{"formula": "a parallel bilayer of MoSi2N4 in AbBcBbA AbBcBbA stacking", "case": "under a vertical pressure of 8 GPa, sites lettered from the bottom, anions in capitals", "xc": "HSE06-D3(BJ) on r2SCAN+rVV10 geometries", "remark": "not checked against measurements; sensitive to the layer spacing, which this method didn't relax", "energy (enthalpy) relative to AbBcBbA BcCaCcB stacking [meV per unit cell]": 244.63}